Compound & Case & Functional & Remark & O 1s core-electron binding energy (CEBE) from the adsorbate-free substrate's vacuum level on a scale anchored to one measured line [eV] & O 1s core-level shift with respect to the substrate line [eV] \\
\hline
a-SiO2 functionalized with OH at 4.1 groups/nm² & O atom (in a molecule with no bond to the surface; bonded to C and Si; accepting an H bond from O; one of 2 alike) of intact adsorbed Si(nPr)(OMe)3, 0.69 nm⁻² coverage & PBEsol ΔSCF on r²SCAN+rVV10 geometries & its lab check passed, but had no case like this; one small patch, and a learned potential made the glass; the surface is metastable, as it has a lower form & 538.17 & 0.01 \\